DFT (r2SCAN) run on YPt5Al2 (I4/mmm, no. 139) finished: formation enthalpy = -1.1 eV per atom
DFT (PBE) run on maldonite (Au2Bi) finished: formation enthalpy = -0.1 eV per atom
DFT (r2SCAN) run on cubic Laves phase ErAl2 finished: formation enthalpy = -0.6 eV per atom
DFT (r2SCAN) run on Rb3CaH5 (P4/mmm) finished: formation enthalpy = -0.4 eV per atom
DFT (r2SCAN) run on Y4Ni3Si4 (P-6m2, no. 187) finished: formation enthalpy = -0.7 eV per atom
DFT (r2SCAN) run on Ni4Si8H (P4mm, no. 99), NSP calculation finished: formation enthalpy = -0.2 eV per atom
DFT (PBE) run on BaLa4Y5 (P-6m2) finished: formation enthalpy = 0.0 eV per atom
DFT (r2SCAN) run on SmPdAu2 (Pmmn, no. 59) finished: formation enthalpy = -0.8 eV per atom
DFT (r2SCAN) run on Ac8(AsO3)7(AsO4) (P1, no. 1) finished: formation enthalpy = -2.7 eV per atom
DFT (PBE) run on LiW2P3 (P6_3/mmc, no. 194), NSP calculation finished: formation enthalpy = -0.5 eV per atom
DFT (r2SCAN) run on Cu11Sb3 (Amm2, no. 38) finished: formation enthalpy = 0.1 eV per atom
DFT (r2SCAN) run on EuSi2 (P6/mmm, no. 191) finished: formation enthalpy = -0.5 eV per atom
DFT (r2SCAN) run on La4NiBe (Amm2, no. 38) finished: formation enthalpy = 0.0 eV per atom
DFT (PBEsol) run on ErNiGe2 (Cmcm, no. 63) finished: formation enthalpy = -0.7 eV per atom
DFT (r2SCAN) run on Föppl-structure Li2O2 finished: formation enthalpy = -1.5 eV per atom [experiment: formation enthalpy = -632.62 kJ/mol (hexagonal, 298 K)]
DFT (r2SCAN) run on ZrGa (I41/amd) finished: formation enthalpy = -0.7 eV per atom